Calculated properties

When Al- and F-doped o-ZrO2 (Pca2₁), Al on 3.12% of cation sites and F on 1.56% of anion sites (fully relaxed Zr31AlO63F supercell, one special quasi-random structure) is calculated with DFT-PBEsol (remark: not checked against measurements), the Hill bulk modulus, BH is 200 GPa and the isotropic aggregate shear modulus, (GV + GR)/2 is 99 GPa.

When P42/nmc-phase ZrO2 whose cation sites are 12.5% Lu and whose O sites are 3.12% vacant, the vacancies compensating the dopant (fully relaxed Zr28Lu4O62 supercell, one special quasi-random structure) is calculated with r2SCAN+rVV10 (remark: not checked against measurements), the Hill bulk modulus, BH is 191 GPa and the isotropic aggregate shear modulus, (GV + GR)/2 is 77 GPa.

When polar orthorhombic (Pca21) HfO2 with Al on 6.25% of the cation sites, Ce on 3.12% of the cation sites and compensating vacancies on 1.56% of the O sites (stress-free, one quasi-random Hf29Al2CeO63 cell) is calculated with DFT (LDA) (remark: not checked against measurements), the Hill bulk modulus, BH is 220 GPa and the isotropic aggregate shear modulus, (GV + GR)/2 is 101 GPa.

We ran DFT (LDA) on polar orthorhombic (Pca21) ZrO2 with Pb on 9.38% of the cation sites and compensating vacancies on 4.69% of the O sites (fully relaxed Zr29Pb3O61 supercell, one special quasi-random structure) (remark: not checked against measurements) and found that its Hill bulk modulus, BH is 170 GPa and its isotropic aggregate shear modulus, (GV + GR)/2 is 85 GPa.

When orthorhombic Pca2_1 ZrO2:Ce with Ce on 6.25% of cation sites and the dopants put into adjacent cation planes in turn, the planes normal to the polar phase's c axis (Zr30Ce2O64 supercell, cell shape and volume relaxed to zero stress) is calculated with r2SCAN+rVV10 (remark: not checked against measurements), the Hill bulk modulus, BH is 208 GPa and the isotropic aggregate shear modulus, (GV + GR)/2 is 104 GPa.

We ran r2SCAN+rVV10 on titanium-doped Hf0.5Zr0.5O2 in the polar Pca2_1 phase, Ti on 25% of cation sites (fully relaxed Hf12Zr12Ti8O64 supercell, one special quasi-random structure) (remark: not checked against measurements) and found that its Hill bulk modulus, BH is 137 GPa and its isotropic aggregate shear modulus, (GV + GR)/2 is 93 GPa.

When Sc- and F-doped o-ZrO2 (Pca2₁), Sc on 6.25% of cation sites and F on 3.12% of anion sites (fully relaxed Zr30Sc2O62F2 supercell, one special quasi-random structure) is calculated with DFT-PBEsol (remark: not checked against measurements), the Hill bulk modulus, BH is 203 GPa and the isotropic aggregate shear modulus, (GV + GR)/2 is 101 GPa.

We ran r2SCAN+rVV10 on cation–anion co-doped tetragonal HfO2 (P42/nmc) with Sc on 3.12% of cation sites and F on 1.56% of anion sites (fully relaxed Hf31ScO63F supercell, one special quasi-random structure) (remark: not checked against measurements) and found that its Hill bulk modulus, BH is 191 GPa and its isotropic aggregate shear modulus, (GV + GR)/2 is 54 GPa.

When polar orthorhombic (Pca21) Hf0.5Zr0.5O2 with Nb on 6.25% of the cation sites and N on 3.12% of the anion sites (stress-free, one quasi-random Hf15Zr15Nb2O62N2 cell) is calculated with DFT (r2SCAN) (remark: not checked against measurements), the Hill bulk modulus, BH is 207 GPa and the isotropic aggregate shear modulus, (GV + GR)/2 is 110 GPa.

We ran DFT-PBEsol on Pca21 Y:HfO2 (12.5% Y on the cation sublattice, 3.12% compensating V_O on the O sublattice, dopants filling adjacent (001) cation planes in sequence) (Hf28Y4O62 supercell, cell shape and volume relaxed to zero stress) (remark: not checked against measurements; a more distorted form of the stress-free polar phase is lower) and found that its Hill bulk modulus, BH is 209 GPa and its isotropic aggregate shear modulus, (GV + GR)/2 is 98 GPa.

We ran DFT (LDA) on Al-substituted polar orthorhombic ZrO2 with Al on 6.25% of cation sites, having compensating vacancies on 1.56% and uncompensated vacancies on 3.12% of its O sites (fully relaxed Zr30Al2O61 supercell, one special quasi-random structure) (remark: not checked against measurements) and found that its Hill bulk modulus, BH is 213 GPa and its isotropic aggregate shear modulus, (GV + GR)/2 is 90 GPa.

We ran DFT (LDA) on Y- and Ta-codoped o-Hf0.5Zr0.5O2 (Pca2₁), Y at 3.12% and Ta at 3.12% of the cation sublattice (fully relaxed Hf15Zr15YTaO64 supercell, one special quasi-random structure) (remark: not checked against measurements) and found that its Hill bulk modulus, BH is 229 GPa and its isotropic aggregate shear modulus, (GV + GR)/2 is 114 GPa.

When La-substituted polar orthorhombic Hf0.5Zr0.5O2 with La on 6.25% of cation sites, having compensating vacancies on 1.56% and uncompensated vacancies on 3.12% of its O sites (fully relaxed Hf15Zr15La2O61 supercell, one special quasi-random structure) is calculated with hybrid DFT (HSE06) (remark: not checked against measurements), the Hill bulk modulus, BH is 194 GPa and the isotropic aggregate shear modulus, (GV + GR)/2 is 99 GPa.

We ran hybrid DFT (HSE06) on polar orthorhombic (Pca21) Hf0.5Zr0.5O2 with Al on 12.5% of the cation sites, Si on 6.25% of the cation sites and compensating vacancies on 3.12% of the O sites (stress-free, one quasi-random Hf13Zr13Al4Si2O62 cell) (remark: not checked against measurements; the polar phase is strongly distorted; uncertain, as one strain is very soft) and found that its Hill bulk modulus, BH is 154 GPa and its isotropic aggregate shear modulus, (GV + GR)/2 is 62 GPa.

We ran DFT (LDA) on Hf0.25Zr0.75O2 in space group Pca2₁ (No. 29) (fully relaxed Zr24Hf8O64 supercell, one special quasi-random structure) (remark: not checked against measurements) and found that its Hill bulk modulus, BH is 229 GPa and its isotropic aggregate shear modulus, (GV + GR)/2 is 113 GPa.

We ran DFT (r2SCAN) on polar orthorhombic (space group No. 29) Hf0.5Zr0.5O2 co-substituted with La (3.12% of cation sites) and Gd (3.12% of cation sites) plus compensating O-site vacancies (1.56% of O sites) (fully relaxed Hf15Zr15LaGdO63 supercell, one special quasi-random structure) (remark: not checked against measurements) and found that its Hill bulk modulus, BH is 201 GPa and its isotropic aggregate shear modulus, (GV + GR)/2 is 102 GPa.

When polar orthorhombic (Pca21) ZrO2 with Dy on 12.5% of the cation sites and compensating vacancies on 3.12% of the O sites (fully relaxed Zr28Dy4O62 supercell, one special quasi-random structure) is calculated with hybrid DFT (HSE06) (remark: not checked against measurements; a more distorted form of the stress-free polar phase is lower), the Hill bulk modulus, BH is 201 GPa and the isotropic aggregate shear modulus, (GV + GR)/2 is 90 GPa.

We ran r2SCAN+rVV10 on Yb-doped m-Hf0.5Zr0.5O2 (P21/c), 6.25 cat% Yb, with 1.56% compensating O vacancies (fully relaxed Hf15Zr15Yb2O63 supercell, one special quasi-random structure) (remark: not checked against measurements) and found that its Hill bulk modulus, BH is 186 GPa and its isotropic aggregate shear modulus, (GV + GR)/2 is 94 GPa.

When monoclinic P21/c HfO2 co-doped with Gd (6.25%) and Nb (6.25%) on the cation sublattice (fully relaxed Hf28Gd2Nb2O64 supercell, one special quasi-random structure) is calculated with r2SCAN+rVV10 (remark: not checked against measurements), the Hill bulk modulus, BH is 177 GPa and the isotropic aggregate shear modulus, (GV + GR)/2 is 98 GPa.

When tetragonal (P42/nmc) ZrO2 with Ba on 6.25% of the cation sites and compensating vacancies on 3.12% of the O sites (stress-free, one quasi-random Zr30Ba2O62 cell) is calculated with r2SCAN+rVV10 (remark: not checked against measurements; the tetragonal cell is distorted, and is tetragonal only on average), the Hill bulk modulus, BH is 148 GPa and the isotropic aggregate shear modulus, (GV + GR)/2 is 47 GPa.

When substoichiometric polar Pca2_1 ZrO2 with uncompensated oxygen vacancies occupying 1.56% of the O sublattice (Zr32O63 supercell, cell shape and volume relaxed to zero stress) is calculated with hybrid DFT (HSE06) (remark: not checked against measurements), the Hill bulk modulus, BH is 206 GPa and the isotropic aggregate shear modulus, (GV + GR)/2 is 108 GPa.

When polar orthorhombic (Pca21) HfO2 with Co on 6.25% of the cation sites and compensating vacancies on 3.12% of the O sites (fully relaxed Hf30Co2O62 supercell, one special quasi-random structure) is calculated with DFT-PBEsol (remark: not checked against measurements), the Hill bulk modulus, BH is 200 GPa and the isotropic aggregate shear modulus, (GV + GR)/2 is 97 GPa.

We ran hybrid DFT (HSE06) on ferroelectric HfO2 (space group Pca2_1) doped with aluminum at 12.5% of the cation sites in clusters of neighboring atoms and compensated by vacancies at 3.12% of the oxygen sites (Hf28Al4O62 supercell, cell shape and volume relaxed to zero stress) (remark: not checked against measurements) and found that its Hill bulk modulus, BH is 183 GPa and its isotropic aggregate shear modulus, (GV + GR)/2 is 97 GPa.

We ran hybrid DFT (HSE06) on polar orthorhombic (space group No. 29) HfO2 co-substituted with Gd (6.25% of cation sites) and Sc (6.25% of cation sites) plus compensating O-site vacancies (3.12% of O sites) (fully relaxed Hf28Gd2Sc2O62 supercell, one special quasi-random structure) (remark: not checked against measurements) and found that its Hill bulk modulus, BH is 208 GPa and its isotropic aggregate shear modulus, (GV + GR)/2 is 100 GPa.